DFT results

| compound | system | method | remark | result |
|---|---|---|---|---|
| a-InGaZnO4 | O atom (bonded to 1 In, 1 Ga and 2 Zn; 3.06 Å from the defect) at an O vacancy holding two H (charge +2; as one H on metal and a hydroxyl; the missing O was bonded to 1 In, 1 Ga and 1 Zn; nearest metals Ga at 1.8 Å, In at 2.4 Å, Zn at 2.5 Å, Zn at 3.0 Å and Ga at 3.6 Å) | LAK on r2SCAN geometries | such values missed their lab check; a learned potential made the glass | nuclear quadrupole coupling constant C_Q of ¹⁷O -3.42 MHz |
| amorphous SiO2 surface with 4.1 OH nm⁻² | etch step (*O)SiF3 + HF(g) + H2O(g) → *OH + H2O(g) + SiF4(g) (HF breaking the last Si-O back bond, with H2O as the proton's relay; once the site has reacted with 2 HF), reactant-state bonds at one Si centre: r(Si–F) = 1.56/1.57/1.57 Å, r(Si–O) = 1.60 Å, cell area = 1.45 nm² | ωB97M-V//r2SCAN+rVV10 | not checked against measurements; one patch of a glass that a learned potential made; one site of one small amorphous model; the surface is metastable, as it has a lower form | joint adsorption energy of both molecules prior to reaction, with negative values for bound states -1.11 eV; reaction energy ΔE = E(separated products) − E(separated reactants) -0.17 eV; energy of reaction from the isolated reactants to the adsorbed products, without desorption -0.81 eV; energy to desorb both gaseous products 0.64 eV |